According to DD-RSH-CAM, interstitial Ta in arsenic triselenide in C2/m (remark: the guest may have taken a host atom's site) has a dNN(Ta–Se) at q = +3 of 2.51 angstrom.